Simulation summary

| Crystal | Symmetry | Case | Functional | Remark | Energy of substitution [eV] |
|---|---|---|---|---|---|
| SnPdSe3 | C2/m, no. 12 | Al-on-Pd substitution, sublattice concentration 1/6 | MACE-MPA-0 (machine-learned potential) | doubtful: it includes the strain energy of another functional's geometry | -0.50 |
| Mg2SiTe4 | I-42m, no. 121 | As-on-Te substitution, sublattice concentration 1/20 | PET-OMat-S+D3(BJ) (machine-learned potential) | - | 1.03 |